formula	symmetry	case	theory	remark	result
BeZn2SSe2	Imm2, No. 44	(100) facet, film 3.8 angstroms in thickness	sX-LDA	-	conduction band minimum below the vacuum level 3.04 eV
TiPt8	-	(100)-oriented film, ≈8-Å-thick layer	r²SCAN	-	DOS within ~0.2 eV of EF 1.094 states/eV per atom
Fe2As2TeSe	P-1	-	r²SCAN	doubtful	hole effective mass (harmonic mean over directions) 1.330 m0
VCl2I	Amm2, No. 38	vanadium-site Pb (Pb_V), 1 out of 8	rVV10	-	DOS within ~0.4 eV of EF 0.581 states/eV per atom; spin polarisation near the Fermi level 94.08 %; total spin magnetic moment of the cell 13 μ_B; highest spin moment of any atom 1.865 μ_B